r2SCAN gives TiPtCu [P4/nmm] a D(E) averaged from about 0.2 eV below to about 0.2 eV above EF of 0.379 states/eV per atom, an orientationally averaged unscreened plasma frequency of 4.108 eV, an intraband plasma energy for polarisation parallel to the basal plane of 4.497 eV, a c-axis Drude plasma frequency of 3.191 eV, a ρ0λ averaged over transport directions of 15.36 10⁻¹⁶ Ω m² and a bulk resistivity × MFP, basal plane of 13.08 10⁻¹⁶ Ω m². r2SCAN gives ordered In₀.₅Al₁.₅NAs [P3m1] (at 20 GPa) a D(E) averaged from about 0.2 eV below to about 0.2 eV above EF of 0.061 states/eV per atom. optB88-vdW predicts that Al₂NiRh [Cm] has a D(E) averaged from about 0.2 eV below to about 0.2 eV above EF of 0.404 states/eV per atom and an average Fermi velocity of 4.774 10⁵ m/s. r2SCAN gives Zn₅Ga [P-3m1] a D(E) averaged from about 0.2 eV below to about 0.2 eV above EF of 0.250 states/eV per atom, an orientationally averaged unscreened plasma frequency of 10.96 eV, an intraband plasma energy for polarisation parallel to the basal plane of 11.51 eV, a c-axis Drude plasma frequency of 9.796 eV, a ρ0λ averaged over transport directions of 6.465 10⁻¹⁶ Ω m² and a bulk resistivity × MFP, basal plane of 5.979 10⁻¹⁶ Ω m². optPBE-vdW predicts that Cu₂Ni [I4/mmm] has a D(E) averaged from about 0.2 eV below to about 0.2 eV above EF of 0.689 states/eV per atom and an average Fermi velocity of 4.337 10⁵ m/s. HSE06 gives GeSbS₃ [R3m] a D(E) averaged from about 0.2 eV below to about 0.2 eV above EF of 0.584 states/eV per atom. PBEsol gives PtPdCr₆N₂ [Fm-3m] (+2.25% shear strain between [001] and [110]) (remark: doubtful: two programs disagree under PBEsol) a D(E) averaged from about 0.2 eV below to about 0.2 eV above EF of 1.036 states/eV per atom, a largest single-site spin moment (m_max) of 1.274 μ_B and a strain energy of -15.78 meV atom⁻¹. WC predicts that ordered ZnSe₀.₅Te₀.₅ [P4/mmm] has a D(E) averaged from about 0.2 eV below to about 0.2 eV above EF of 0.428 states/eV per atom and an average Fermi velocity of 5.295 10⁵ m/s. LDA gives Ga₂ScLa [P4/mmm] (-1% uniaxial strain along [001]) a D(E) averaged from about 0.2 eV below to about 0.2 eV above EF of 0.593 states/eV per atom, an average Fermi velocity of 3.664 10⁵ m/s, a strain energy of 0.617 meV atom⁻¹ and a uniaxial tensile stress (negative in compression) of -0.889 GPa. mTASK predicts that LiBaInBi2 [I-4m2] has a D(E) averaged from about 0.2 eV below to about 0.2 eV above EF of 0.006 states/eV per atom. PBEsol predicts that NiAl4Si [P4/mmm] (on the lattice of PtAl4Si) has a D(E) averaged from about 0.2 eV below to about 0.2 eV above EF of 0.343 states/eV per atom. HSE03 predicts that Nb3TiC2Ge2 [P3m1] has a D(E) averaged from about 0.2 eV below to about 0.2 eV above EF of 0.414 states/eV per atom. PBEsol+SOC gives CrTa₃ [P4/mmm] (on the lattice of Ta3W) a D(E) averaged from about 0.2 eV below to about 0.2 eV above EF of 1.434 states/eV per atom and a largest single-site spin moment (m_max) of 0.000 μ_B. HSE06 gives PdIr [R-3m] a D(E) averaged from about 0.2 eV below to about 0.2 eV above EF of 0.811 states/eV per atom and an average Fermi velocity of 6.561 10⁵ m/s. optB88-vdW predicts that Rh₃V₂Mg [P4/mmm] has a D(E) averaged from about 0.2 eV below to about 0.2 eV above EF of 1.188 states/eV per atom. HSE06 predicts that AgYLaSc [P4mm] has a D(E) averaged from about 0.2 eV below to about 0.2 eV above EF of 0.991 states/eV per atom.